Simulation summary

VRuPd [Cmc21]
functional: r2SCAN
shear modulus: 82.2 GPa
Young's modulus: 220 GPa
Poisson ratio: 0.34
density: 10.3 g/cm³
hydrostatic bulk modulus: 230 GPa
universal anisotropy index: 0.11